NH* dissociation into H* and N* on Mo(110) with 12.5 preadsorbed NH per nm², A = 1.12 nm² / optB88-vdW//rev-vdW-DF2 (remark: the same calculation in rev-vdW-DF2 missed its lab check on clean surfaces' barriers; the layer rearranges into a higher form than its reference, and a lower one may exist) / barrier height from the adsorbed reactant to the transition state: 1.43 eV
reaction Ru(tmm)(CO)3* → Ru(CO)3* + tmm* on Ru(0001) precovered with 7.5 NH per nm², 1.59 nm² cell, tmm: trimethylenemethane / optB88-vdW//rev-vdW-DF2 (remark: the same calculation in rev-vdW-DF2 missed its lab check on clean surfaces' barriers; the barrier may be too high, as the path starts above the reactants' lowest state; DFT didn't follow the whole path) / barrier height from the adsorbed reactant to the transition state: 1.52 eV / transition-state energy relative to the gas-phase reactant: -0.87 eV